Compound	System	Functional	Remark	Result
gaseous BMeI2	name: diiodo(methyl)borane	binary-encounter-Bethe (BEB) theory on Hartree-Fock orbitals with an ωB97M-V threshold	not checked against measurements	ionization rate constant K<sub>iz</sub> for Maxwellian electrons at T<sub>e</sub> = 2 eV 6.7e-16 m³/s; ionization rate constant K<sub>iz</sub> for Maxwellian electrons at T<sub>e</sub> = 3 eV 4.9e-15 m³/s; ionization rate constant K<sub>iz</sub> for Maxwellian electrons at T<sub>e</sub> = 5 eV 2.8e-14 m³/s; ionization rate constant K<sub>iz</sub> for Maxwellian electrons at T<sub>e</sub> = 10 eV 1.3e-13 m³/s
an adlayer of SiF on W(110)	1.14 nm² cell	optB88-vdW//rev-vdW-DF2	the program warned about an electronic state	adlayer formation energy per adsorbate at 13.2 nm⁻², from HF(g), SiH<sub>4</sub>(g) and H<sub>2</sub>(g) -2.02 eV